Simulation summary

tetragonal LaC2 (I4/mmm, #139), (001) surface, 9.8 Å thick film by PBEsol → surface formation energy 0.93 J/m2
tetragonal PbTiO3 (P4mm) by GW (G0W0 from PBE) → calculated band gap 3.30 eV
Ti2CN (Pmmn) by optB88-vdW → mean density of states in a window of roughly ±0.2 eV centred on EF 0.290 states/eV per atom
WSiC2 (R3m, #160) by PBE → mean density of states in a window of roughly ±0.4 eV centred on EF 0.404 states/eV per atom